{"compound": "InGa2Bi3", "space_group": "I-4m2", "method": "PET-OMat-S (machine-learned potential)", "softest optical mode frequency at q = 0 (negative if unstable) [cm⁻¹]": 22.22}
{"compound": "Ti4NbRu5", "space_group": "P4/m", "method": "GGA-PBEsol", "softest optical mode frequency at q = 0 (negative if unstable) [cm⁻¹]": 136.2}
{"compound": "Cd2AsI", "space_group": "P3m1", "method": "PBE+D3(BJ)", "softest optical mode frequency at q = 0 (negative if unstable) [cm⁻¹]": 27.92}
{"compound": "InSbSeTe2", "space_group": "R3m", "method": "PET-MAD-S 1.6+D3(BJ) (machine-learned potential)", "softest optical mode frequency at q = 0 (negative if unstable) [cm⁻¹]": 37.16}
{"compound": "TaNbCN", "space_group": "Cm", "method": "MACE-MPA-0 (machine-learned potential)", "softest optical mode frequency at q = 0 (negative if unstable) [cm⁻¹]": 152.2}
{"compound": "Pb3Cd2SeTe4", "space_group": "R-3m", "method": "MACE-MPA-0 (machine-learned potential)", "softest optical mode frequency at q = 0 (negative if unstable) [cm⁻¹]": 22.86}
{"compound": "WMoS2Se2", "space_group": "Pm", "method": "PET-OMAD-S+D3(BJ) (machine-learned potential)", "softest optical mode frequency at q = 0 (negative if unstable) [cm⁻¹]": 32.63}
{"compound": "HfTaSi", "space_group": "Ima2", "method": "SevenNet-l3i5 (machine-learned potential)", "softest optical mode frequency at q = 0 (negative if unstable) [cm⁻¹]": 75.86}
{"compound": "Nb2WCN2", "space_group": "Amm2", "method": "PET-OMat-S (machine-learned potential)", "softest optical mode frequency at q = 0 (negative if unstable) [cm⁻¹]": 214.9}
{"compound": "Sn2GeSe6", "space_group": "P-31m", "method": "PET-OMAD-S+D3(BJ) (machine-learned potential)", "softest optical mode frequency at q = 0 (negative if unstable) [cm⁻¹]": 54.83}
{"compound": "SrGa2Al2", "space_group": "C2/m", "method": "PET-OMat-S (machine-learned potential)", "softest optical mode frequency at q = 0 (negative if unstable) [cm⁻¹]": 53.94}
{"compound": "Co2PdNi2", "space_group": "I4mm", "method": "MACE-MPA-0 (machine-learned potential)", "softest optical mode frequency at q = 0 (negative if unstable) [cm⁻¹]": 104.7}